Computed values

Formula	System	Method	Remark	Result
Σ7 (111) twist grain boundary in fcc Al	-	PBEsol + Landauer transport	the same calculation in r2SCAN missed its lab check	resistance-area product 0.241 fΩ m²; mean electron reflection probability 26.2 %; Landauer conductance per unit area 1.087 ×10¹⁵ S/m²
Σ73 (661)[1-10] symmetric tilt grain boundary in fcc Cu	-	LAK + Landauer transport	the same calculation in r2SCAN missed its lab check; may include another fault beside the boundary	resistance-area product 0.165 fΩ m²; mean electron reflection probability 16.1 %; Landauer conductance per unit area 0.9776 ×10¹⁵ S/m²
C49-ZrSi2(001)/F (7.3 nm⁻²)/C49-ZrSi2(001) structure	written bottom/top, parallel close-packed rows	LAK + Landauer transport	the same calculation in r2SCAN missed its lab check on sharp joins of pure metals; an idealized interface; may not be converged; a lower structure may exist	resistance-area product 11.0 fΩ m²; mean electron reflection probability 80.4 %; Landauer conductance per unit area 0.07301 ×10¹⁵ S/m²
fcc-Rh(111)/bcc-Ta(110) (2 ML)/fcc-Rh(111) junction	bottom-to-top order, 11:9:11 commensurate interface supercell (surface cells per layer), max. strain 0.4%, layer-to-layer twist of close-packed rows 5°, then 5°, top and bottom electrodes aligned	PBEsol + Landauer transport	the same calculation in r2SCAN missed its lab check on sharp joins of pure metals; an idealized interface	resistance-area product 1.38 fΩ m²; mean electron reflection probability 75.1 %; Landauer conductance per unit area 0.5460 ×10¹⁵ S/m²
N-terminated rock-salt TaN(111) / bcc Mo(110) junction	layers listed bottom to top, 5:6 commensurate supercell, up to 0.7% strain, close-packed directions misaligned by 19° between successive crystals	r2SCAN + Landauer transport	this method missed its lab check on sharp joins of pure metals; an idealized interface	resistance-area product 1.78 fΩ m²; average electron reflection probability R from the lower TaN side 76.3 %; mean electron reflection probability for incidence from the upper Mo 65.7 %; Landauer conductance per unit area 0.3997 ×10¹⁵ S/m²
Σ5 (790)/(11 -3 0)[001] asymmetric tilt grain boundary in bcc W	-	LAK + Landauer transport	the same calculation in r2SCAN missed its lab check	resistance-area product 1.76 fΩ m²; ⟨R⟩ for electrons impinging from the (790) grain 54.8 %; ⟨R⟩ for electrons impinging from the (11 -3 0) grain 58.4 %; Landauer conductance per unit area 0.3215 ×10¹⁵ S/m²
Σ17 (334)[1-10] symmetric tilt grain boundary in CsCl-type IrAl	-	r2SCAN + Landauer transport	this method missed its lab check on pure metals' clean boundaries; may not be converged	resistance-area product 9.46 fΩ m²; mean electron reflection probability 74.6 %; Landauer conductance per unit area 0.07881 ×10¹⁵ S/m²
bcc Mo(110) / Rh2Si-terminated MnP-type RhSi(101) junction	layers listed bottom to top, 8:2 commensurate supercell, up to 2.7% strain, close-packed directions misaligned by 4° between successive crystals	r2SCAN + Landauer transport	this method missed its lab check on sharp joins of pure metals; an idealized interface; sensitive to the cell, as the crystal has few channels	resistance-area product 7.27 fΩ m²; mean reflection coefficient for electrons arriving from the bottom Mo layer 92.0 %; mean R for electrons entering the interface from the upper RhSi 47.8 %; Landauer conductance per unit area 0.09617 ×10¹⁵ S/m²
the fcc Ir(111) / D023 Al3Zr(114) junction	listed from the bottom up, matched at 28:3 surface cells, strained by up to 1.4%, each crystal's close-packed rows turned from the last one's by 13°	r2SCAN + Landauer transport	this method missed its lab check on sharp joins of pure metals; an idealized interface	resistance-area product 1.95 fΩ m²; mean reflection coefficient for electrons arriving from the bottom Ir layer 85.1 %; mean R for electrons entering the interface from the upper Al3Zr 25.5 %; Landauer conductance per unit area 0.2838 ×10¹⁵ S/m²
Σ9 (11 11 -1)/(-1-11) [1-10] asymmetric tilt boundary in an fcc iridium bicrystal	-	PBEsol + Landauer transport	the same calculation in r2SCAN missed its lab check	resistance-area product 0.577 fΩ m²; ⟨R⟩ for electrons impinging from the (11 11 -1) grain 54.5 %; ⟨R⟩ for electrons impinging from the (-1-11) grain 51.8 %; Landauer conductance per unit area 0.9214 ×10¹⁵ S/m²
(20-23) twin interface in WC-type TaN	-	PBEsol + Landauer transport	the same calculation in r2SCAN missed its lab check on pure metals' clean boundaries; a lower structure may exist; sensitive to the cell, as the crystal has few channels	resistance-area product 125 fΩ m²; mean electron reflection probability 82.5 %; Landauer conductance per unit area 0.006606 ×10¹⁵ S/m²
fcc Rh/MnP-type NiSi interface with (111)/(010) orientation	layers listed bottom to top, 23:5 commensurate supercell, up to 0.4% strain, close-packed directions misaligned by 3° between successive crystals	LAK + Landauer transport	the same calculation in r2SCAN missed its lab check on sharp joins of pure metals; an idealized interface; a lower structure may exist	resistance-area product 1.17 fΩ m²; mean reflection coefficient for electrons arriving from the bottom Rh layer 80.4 %; mean R for electrons entering the interface from the upper NiSi 22.2 %; Landauer conductance per unit area 0.4383 ×10¹⁵ S/m²
fluorite-type CoSi2(111)/N (11.4 nm⁻²)/CoSi2(111) junction with both leads Si-terminated	bottom-up stacking order, aligned close-packed rows, the two electrodes twinned with respect to each other	LAK + Landauer transport	the same calculation in r2SCAN missed its lab check on sharp joins of pure metals; an idealized interface; a lower structure may exist	resistance-area product 11.7 fΩ m²; mean electron reflection probability 90.6 %; Landauer conductance per unit area 0.07721 ×10¹⁵ S/m²
WSi2/TiN/WSi2 heterostructure with C11b (110) leads and a rocksalt (111) spacer that is N-terminated and 7 atomic planes thick	layers given from bottom to top, coincidence supercell of 3:7:3 surface cells, strain ≤ 1%, close-packed directions rotated by 19° then 19° from one crystal to the next	r2SCAN + Landauer transport	this method missed its lab check on sharp joins of pure metals; an idealized interface; sensitive to the cell, as the crystal has few channels	resistance-area product 11.3 fΩ m²; mean electron reflection probability 59.9 %; Landauer conductance per unit area 0.05312 ×10¹⁵ S/m²
Rh-rich (1 1 1) antiphase boundary with displacement vector 1/2[1 -1 1] in CsCl-type RhAl	-	LAK + Landauer transport	the same calculation in r2SCAN missed its lab check on pure metals' clean boundaries; may not be converged	resistance-area product 1.45 fΩ m²; mean electron reflection probability 37.1 %; Landauer conductance per unit area 0.2553 ×10¹⁵ S/m²
asymmetric (0 0 1)/(-7 7 2) boundary in a 78.6° [110] tilt bicrystal of CsCl-type RuAl	-	PBEsol + Landauer transport	the same calculation in r2SCAN missed its lab check on pure metals' clean boundaries; a form of nearly equal energy has another resistance; may not be converged	resistance-area product 1.44 fΩ m²; ⟨R⟩ for electrons impinging from the (0 0 1) grain 64.3 %; ⟨R⟩ for electrons impinging from the (-7 7 2) grain 66.8 %; Landauer conductance per unit area 0.4563 ×10¹⁵ S/m²